First-principles data

Q: What does transition-state theory on rev-vdW-DF2//r²SCAN+rVV10 give for the reaction O-H* + HfI4 → O-HfI3* + HI at a full inhibitor layer of acetic acid (bound by AcOH + OH* → C2H3O2* + H2O; 3.4 per nm²) on amorphous SiO2 with 4.1 OH/nm² (1.45 nm² cell, gas at 10 Pa) (remark: not checked against measurements; a higher saddle may lie on the way; an unconfirmed saddle; one patch of a glass that a learned potential made; the slab has a lower form; with estimated vibrations)?
A: The log10 of the net rate per site in s⁻¹ at 150 °C, ignoring competing reactions is 2.7, the log10 of the net rate per site in s⁻¹ at 250 °C, ignoring competing reactions is 2.3 and the log10 of the net rate per site in s⁻¹ at 350 °C, ignoring competing reactions is 1.9.

Task: estimate the transition-state theory on HSE06-D3(BJ)//r²SCAN+rVV10 result for the reaction O-H* + HfCp(NMe2)3 → O-Hf(C5H5)(NMe2)2* + HNMe2 (HfCp(NMe2)3 = (cyclopentadienyl)tris(dimethylamido)hafnium) at a full inhibitor layer of 3-hexyne (bound by hexyne + H* → C6H11*; 2.5 per nm²), less one molecule per cell, on amorphous HfO2 with 6.7 OH/nm² (1.19 nm² cell, gas at 10 Pa) (remark: not checked against measurements; a spectator ligand has slipped on or left its metal; includes a rearrangement of the surface; one patch of a glass that a learned potential made; with estimated vibrations).
Answer: log10 of the net rate per site in s⁻¹ at 150 °C, ignoring competing reactions 1.4, log10 of the net rate per site in s⁻¹ at 250 °C, ignoring competing reactions 0.4 and log10 of the net rate per site in s⁻¹ at 350 °C, ignoring competing reactions -0.5

Task: estimate the transition-state theory on rev-vdW-DF2//r²SCAN+rVV10 result for the reaction AlEt3 → AlEt2* + Et* (AlEt3 = triethylaluminium) on bare Mo(110) (1.12 nm² cell, gas at 10 Pa) (remark: this method missed its lab check on sticking probabilities).
Answer: log10 of the net rate per site in s⁻¹ at 150 °C, ignoring competing reactions 4.4, log10 of the net rate per site in s⁻¹ at 250 °C, ignoring competing reactions 4.3, log10 of the net rate per site in s⁻¹ at 350 °C, ignoring competing reactions 4.1 and log10 of the net rate per site in s⁻¹ at 450 °C, ignoring competing reactions 3.7

Q: What does transition-state theory on rev-vdW-DF2//r²SCAN+rVV10 give for the reaction Hf(NMe2)4 → C8H23HfN4* + H* (by C-H scission; Hf(NMe2)4 = tetrakis(dimethylamido)hafnium) at a full inhibitor layer of (dimethylamino)trimethylsilane (bound by SiMe3(NMe2) → SiC5H14N* + ½ H2; 1.9 per nm²), less one molecule per cell, on clean ruthenium (0001) surface (1.57 nm² cell, gas at 10 Pa) (remark: not checked against measurements; an unconfirmed saddle; the inhibitors move aside, over an unknown barrier; with estimated vibrations)?
A: The log10 of the net rate per site in s⁻¹ at 150 °C, ignoring competing reactions is 4.1, the log10 of the net rate per site in s⁻¹ at 250 °C, ignoring competing reactions is 4.1 and the log10 of the net rate per site in s⁻¹ at 350 °C, ignoring competing reactions is 4.0.

Q: What does transition-state theory on HSE06-D3(BJ)//r²SCAN+rVV10 give for the reaction O-H* + AlMe2(OiPr) → O-AlMe2* + iPrOH (AlMe2(OiPr) = isopropoxodimethylaluminium) at a full inhibitor layer of bis(dimethylamino)dimethylsilane (bound by SiMe2(NMe2)2 + H* → SiC4H12N* + C2H7N; 1.8 per nm²) on amorphous Al2O3 with 7.2 OH per nm² (1.11 nm² cell, gas at 10 Pa) (remark: not checked against measurements; one patch of a glass that a learned potential made; the slab has a lower form; with estimated vibrations)?
A: The log10 of the net rate per site in s⁻¹ at 150 °C, ignoring competing reactions is -3.3, the log10 of the net rate per site in s⁻¹ at 250 °C, ignoring competing reactions is 0.1 and the log10 of the net rate per site in s⁻¹ at 350 °C, ignoring competing reactions is 0.7.

Q: What does transition-state theory on r²SCAN+rVV10 give for the reaction SiH3(NiPr2) → SiH2(NiPr2)* + H* (SiH3(NiPr2) = (diisopropylamino)silane) on clean copper (111) surface (0.88 nm² cell, gas at 10 Pa) (remark: this method missed its lab check on sticking probabilities; assumes that the H is carried off; no saddle was found)?
A: The log10 of the net rate per site in s⁻¹ at 150 °C, ignoring competing reactions is 4.3, the log10 of the net rate per site in s⁻¹ at 250 °C, ignoring competing reactions is 4.3, the log10 of the net rate per site in s⁻¹ at 350 °C, ignoring competing reactions is 4.3 and the log10 of the net rate per site in s⁻¹ at 450 °C, ignoring competing reactions is 4.2.

Task: estimate the transition-state theory on r²SCAN+rVV10 result for the reaction [C2F3O2]* + Hf(NMe2)4 → NMe2* + [C2F3O2]Hf(NMe2)3 (Hf(NMe2)4 = tetrakis(dimethylamido)hafnium) at a full inhibitor layer of CF3COOH (bound by CF3COOH + NH2* → C2O2F3* + NH3; 3.4 per nm²), less one molecule per cell, on a-Si3N4 with 4.3 NH2/nm² and 4.3 NH/nm² (1.16 nm² cell, gas at 10 Pa) (remark: not checked against measurements; an unconfirmed saddle; its edge-sharing tetrahedra may be unusually reactive; one patch of a glass that a learned potential made; the slab has a lower form; with estimated vibrations).
Answer: log10 of the net rate per site in s⁻¹ at 150 °C, ignoring competing reactions -22.1, log10 of the net rate per site in s⁻¹ at 250 °C, ignoring competing reactions -19.0 and log10 of the net rate per site in s⁻¹ at 350 °C, ignoring competing reactions -16.9

Task: estimate the transition-state theory on r²SCAN+rVV10 result for the reaction Ru(tmm)(CO)3 → Ru(tmm)(CO)2* + CO* (Ru(tmm)(CO)3 = tricarbonyl(trimethylenemethane)ruthenium) at a full inhibitor layer of benzenethiol (bound by PhSH → C6H5S* + ½ H2; 2.8 per nm²), less one molecule per cell, on bare TiN(100) (1.78 nm² cell, gas at 10 Pa) (remark: not checked against measurements; a spectator ligand has slipped on or left its metal; an unconfirmed saddle; its electronic state is in doubt; the product can fall back, so it assumes a further step that takes 1 s; with estimated vibrations).
Answer: log10 of the net rate per site in s⁻¹ at 150 °C, ignoring competing reactions -8.2, log10 of the net rate per site in s⁻¹ at 250 °C, ignoring competing reactions -7.1 and log10 of the net rate per site in s⁻¹ at 350 °C, ignoring competing reactions -6.8

Q: What does transition-state theory on optB88-vdW//r²SCAN+rVV10 give for the reaction [C2H5O]* + MoOCl4 → Cl* + [C2H5O]MoOCl3 at a full inhibitor layer of ethanol (bound by EtOH → C2H5O* + ½ H2; 6.7 per nm²) on clean tungsten (110) surface (1.48 nm² cell, gas at 10 Pa) (remark: not checked against measurements; a lower path may exist; each molecule is taken to wait as the bound ion; other bonds change too; the adsorbed precursor is ionized, so this holds only at about one per cell; with estimated vibrations)?
A: The log10 of the net rate per site in s⁻¹ at 250 °C, ignoring competing reactions is 1.3, the log10 of the net rate per site in s⁻¹ at 400 °C, ignoring competing reactions is 4.1 and the log10 of the net rate per site in s⁻¹ at 550 °C, ignoring competing reactions is 4.1.